RaCoOsO6 [P312, no. 149] was studied in r2SCAN+U, where its calculated energy band gap equals 0.77 eV.

Rb2KMg3H9 [R-3m, no. 166] was studied in HSE06 hybrid DFT, where its calculated energy band gap equals 3.93 eV.

TmMoO4Cl [C2/m, no. 12] was studied in HSE06 hybrid DFT (remark: 4f levels left out), where its calculated energy band gap equals 3.74 eV.

Cu2CoGeSe4 [I-4] was studied in HSE06 hybrid DFT, where its calculated energy band gap equals 1.29 eV.